Calculated properties

Compound, Space group, System, Method, Remark, ⁹¹Zr anisotropic hyperfine coupling constant b (A∥ = a + 2b) [MHz]
monoclinic ZrO2, P21/c, "Ga on Zr's site next to Ta on Zr's site, charge +1, spin 1/2, about C1 symmetry, nucleus: Zr with 7 O at 2.04 to 2.27 Å, 2.27 Å from the atom with the most spin", hybrid DFT (HSE06), "a lower, rearranged state exists; the isotropic part lacks core polarization", 0.62